First-principles data

[transition-state theory on HSE06-D3(BJ)//r2SCAN+rVV10] amorphous SiO2 with 4.1 OH per nm², reaction [C8H10O2Si]H* + RuO4 → [C8H10O2Si]ORuO2(OH)* at a full inhibitor layer of trimethoxy(phenyl)silane (bound by SiPh(OMe)3 + H* → SiC8H11O2* + CH4O; 2.1 per nm²), 1.45 nm² cell, gas at 10 Pa (remark: not checked against measurements; its electronic state is in doubt; one patch of a glass that a learned potential made; the slab has a lower form; with estimated vibrations): Arrhenius activation energy Ea with the adsorbed state as initial state, T = 250 °C = 0.68 eV, lg(k/s⁻¹) for the reaction starting from the adsorbed state, 250 °C = 4.8, log10 of the reverse rate constant in s⁻¹ at 250 °C = -12.0, log10 of the reaction probability at 250 °C = -6.5